Calculated properties

When unstrained LuI3 (R-3) is measured, the band gap is 4.2 eV.
Q: What does r2SCAN+D4 give for LuI3 (space group P63/m) (+5.4% shear strain between [0001] and [11-20])?
A: The calculated band gap is 2.79 eV.

Q: What does PET-OMat-S (machine-learned potential) give for FeCo9Pd2 (space group P3m1)?
A: The shear modulus (Hill average) is 82.84 GPa, the Young's modulus (Hill average) is 210.5 GPa, the elastic constant C11 is 280.8 GPa, the elastic constant C12 is 109.8 GPa, the elastic constant C13 is 75.05 GPa and the elastic constant C33 is 294.1 GPa.

Task: estimate the PBEsol result for BiIn2Te (space group P4/mmm).
Answer: elastic constant C13 14.88 GPa, elastic constant C33 123.2 GPa, elastic constant C44 16.78 GPa and Poisson's ratio (Hill average) 0.302

Q: What does r2SCAN give for NbSe (space group P63/mmc)?
A: The elastic constant C13 is 125.3 GPa, the elastic constant C33 is 291.7 GPa, the elastic constant C44 is 146.2 GPa, the Poisson's ratio (Hill average) is 0.274, the longitudinal speed of sound in a polycrystal is 5.773 km/s and the transverse speed of sound in a polycrystal is 3.222 km/s.

Task: estimate the PBEsol result for NaAgCdSeS (space group P3m1) (-1.5% uniaxial strain along [1-100]).
Answer: energy relative to the unstrained cell 0.808 meV/atom and uniaxial stress, positive in tension -0.728 GPa

Q: What does r2SCAN give for Zr3PdSi3 (space group C2/m) (+4.5% biaxial strain in the (001) plane)?
A: The volume is 18.3 Å³ per atom.

Task: estimate the PET-MAD-S 1.6 (machine-learned potential) result for MnZr3O (space group Cmcm).
Answer: lowest optical phonon at the zone centre (negative if imaginary) 72.35 cm⁻¹

Q: What does PBEsol+D3(BJ) give for ordered PbMg3Se2Te1.5S0.5 (space group Fmm2) (-1% biaxial strain in the (001) plane)?
A: The electron effective mass is 0.36 electron masses.